trigonal GaB2P3 (space group #156) by vdW-DF3-opt2 -> formation energy -0.2 eV/atom
orthorhombic SnZr2 (space group #65) by HSE06 hybrid DFT -> formation energy -0.5 eV/atom
monoclinic ordered RuAl2.25In0.75 (space group #10) by PET-OMAD-S (machine-learned potential) -> formation energy -0.3 eV/atom
rhombohedral AuLaO3 (space group #167) by DFT (PBEsol) -> formation energy -1.7 eV/atom